V(In)-Al(Zn) in IGZO (P2/m) (Ga and Zn ordered in rows, charge -1, spin 1/2, on the In site with 6 O at a mean 2.19 Å, about Cs symmetry, nucleus: O with 1 Zn at 2.02 Å and 2 In at 2.22 to 2.23 Å, with the most spin) was studied in PBEsol on HSE06 geometries, where its ¹⁷O isotropic hyperfine coupling constant equals -20.8 MHz, its ¹⁷O axial hyperfine parameter b with A∥ = a + 2b equals -83.0 MHz, its e²qQ/h for ¹⁷O equals -7.97 MHz and its atomic spin population (Voronoi partitioning) equals 0.581 electrons.